First-principles data

the sodium bromide (100)/barium trisulfide (100) interface was studied in r²SCAN+rVV10 with HSE06 band edges, where its valence band discontinuity ΔE_v (positive if higher in NaBr) equals -1.45 eV and its conduction band discontinuity ΔE_c (positive if higher in NaBr) equals 1.44 eV.
the ruthenium(10-11)/cubic carbon(100) interface, lattice match 4 was studied in r²SCAN+rVV10 (remark: this method failed a lab check: work of separation), where its W_sep equals 4.81 J/m2.
Within r²SCAN+rVV10 with HSE06 band edges, P21 HfZrO4(001) [ferroelectric hafnia (100)] on Fm-3m RbBr(100) is found to have a valence band discontinuity ΔE_v (positive if higher in HfZrO4) of -0.579 eV and a conduction band discontinuity ΔE_c (positive if higher in HfZrO4) of -0.220 eV.
Within r²SCAN+rVV10, the titanium monoxide (001)/aluminum nitride (10-10) interface is found to have a shortest interatomic distance across the interface of 1.87 angstrom and an interface dipole potential of -0.326 eV.